DFT results

* NbC in P-6m2, on the lattice of WC: PBEsol lowest zone-centre optic mode frequency (negative when imaginary) 579.5 cm⁻¹
* SrBaHfSnO6 in P4/mmm, #123: PBEsol lowest zone-centre optic mode frequency (negative when imaginary) 48.55 cm⁻¹
* SnGe2SiO8 in C2, #5: PET-OMat-S (machine-learned potential) lowest zone-centre optic mode frequency (negative when imaginary) 75.00 cm⁻¹
* rutile-type zirconium(IV) oxide, in the SnO2 lattice: PET-MAD-S 1.6 (machine-learned potential) lowest zone-centre optic mode frequency (negative when imaginary) -39.41 cm⁻¹
* PdPt5GeSi5 in Pmm2: MACE-MPA-0 (machine-learned potential) lowest zone-centre optic mode frequency (negative when imaginary) 43.38 cm⁻¹
* SrCaRu2O6 in I-42m, #121: MACE-MPA-0 (machine-learned potential) lowest zone-centre optic mode frequency (negative when imaginary) -123.1 cm⁻¹
* Cs2SiF6 (cesium silicofluoride) in Fm-3m, #225, at 5 gigapascals: r2SCAN lowest zone-centre optic mode frequency (negative when imaginary) 92.80 cm⁻¹
* graphite (C) in P63/mmc, +1% biaxial strain in the (0001) plane: rVV10 (remark: doubtful) lowest zone-centre optic mode frequency (negative when imaginary) -48.11 cm⁻¹
* AuAgZn2 in P4/mmm: MACE-MPA-0 (machine-learned potential) lowest zone-centre optic mode frequency (negative when imaginary) 54.07 cm⁻¹
* PtIrGeSi in Pmn2_1, #31: PET-OMat-S (machine-learned potential) lowest zone-centre optic mode frequency (negative when imaginary) 60.61 cm⁻¹
* Mo3Ag in Pm-3m: PBE lowest zone-centre optic mode frequency (negative when imaginary) 141.5 cm⁻¹
* CsNbO3 (cesium metaniobate) in R3m, #160: MACE-MPA-0 (machine-learned potential) lowest zone-centre optic mode frequency (negative when imaginary) 144.4 cm⁻¹
* NiSi (nickel monosilicide) in Pmmn, #59: PET-OMat-S (machine-learned potential) lowest zone-centre optic mode frequency (negative when imaginary) 183.8 cm⁻¹
* corundum-type In2O3 in R-3c, -1% biaxial strain in the (0001) plane: PET-OMAD-S (machine-learned potential) lowest zone-centre optic mode frequency (negative when imaginary) 122.1 cm⁻¹
* SbNb2BiO10 in Pm: PET-OMAD-S (machine-learned potential) lowest zone-centre optic mode frequency (negative when imaginary) -64.65 cm⁻¹
* RbLuSe2 in R-3m, #166, [11-20]–[1-100] shear strain: +2.25%: PBE lowest zone-centre optic mode frequency (negative when imaginary) 61.77 cm⁻¹
* tetragonal silver monoiodide in P4/nmm, #129, +3% biaxial (001) strain at constant perpendicular cell length: GFN1-xTB (tight binding) (remark: doubtful: it relaxed to a cell whose proportions differ from the given one's by over 8%) lowest zone-centre optic mode frequency (negative when imaginary) -36.45 cm⁻¹
* Ba2ZrSnO6 in P4/mmm, #123, (001) plane strained biaxially by +1.2%: PBEsol lowest zone-centre optic mode frequency (negative when imaginary) 77.69 cm⁻¹, direction-averaged optical dielectric constant 4.789, static refractive index n(0) averaged over directions 2.188, optical birefringence (extraordinary minus ordinary) 0.007
* ordered Ge0.25Si0.75 in R3m, #160, (0001) plane strained biaxially by -1.5%: PBEsol lowest zone-centre optic mode frequency (negative when imaginary) 88.82 cm⁻¹
* HfZrSiN3 in P3m1, #156: SevenNet-l3i5 (machine-learned potential) lowest zone-centre optic mode frequency (negative when imaginary) 112.3 cm⁻¹
* Cu3PS4 (copper(I) tetrathiophosphate) in Pmn2_1, #31, [100]–[001] shear strain: +6.75%: r2SCAN lowest zone-centre optic mode frequency (negative when imaginary) 67.20 cm⁻¹, direction-averaged optical dielectric constant 8.727, static refractive index n(0) averaged over directions 2.954
* In4GaAl3N8 in Cm, #8: PET-OMat-S (machine-learned potential) lowest zone-centre optic mode frequency (negative when imaginary) 75.98 cm⁻¹
* ordered Ge0.125Si0.875 in P-4m2, #115, (001) plane strained biaxially by -3%: r2SCAN lowest zone-centre optic mode frequency (negative when imaginary) 110.1 cm⁻¹
* calcite-type cadmium(II) carbonate: PBEsol+D3(BJ)-ATM lowest zone-centre optic mode frequency (negative when imaginary) 86.12 cm⁻¹, direction-averaged optical dielectric constant 3.424, static refractive index n(0) averaged over directions 1.851, optical birefringence (extraordinary minus ordinary) -0.255; vs measured: refractive index = 1.607 (calcite type, at 589 nm, along c)
* RuNiAl2 in P4/mmm, #123, [100]–[001] shear strain: +3%: PBE lowest zone-centre optic mode frequency (negative when imaginary) 156.5 cm⁻¹
* Nb2CrN3 in P-6m2, #187: PET-OMat-S (machine-learned potential) lowest zone-centre optic mode frequency (negative when imaginary) 75.83 cm⁻¹
* In2GaAs3 in Imm2, #44, in the In2GaSb3 lattice: PET-OMAD-S (machine-learned potential) lowest zone-centre optic mode frequency (negative when imaginary) 59.89 cm⁻¹
* CuAuO2 in P-3m1: MACE-MPA-0 (machine-learned potential) lowest zone-centre optic mode frequency (negative when imaginary) -50.93 cm⁻¹
* SnO (tin(II) oxide), isolated sheet, in-plane ε_xx = ε_yy = -2%: SevenNet-l3i5 (machine-learned potential) lowest zone-centre optic mode frequency (negative when imaginary) 95.40 cm⁻¹
* GaN (gallium mononitride) in P-6m2, #187: rev-vdW-DF2 lowest zone-centre optic mode frequency (negative when imaginary) -83.35 cm⁻¹
* MgLa3 in Pm-3m: PBEsol lowest zone-centre optic mode frequency (negative when imaginary) 35.62 cm⁻¹
* ordered Cd0.5Zn0.5O in P-4m2, #115: optB88-vdW lowest zone-centre optic mode frequency (negative when imaginary) 103.1 cm⁻¹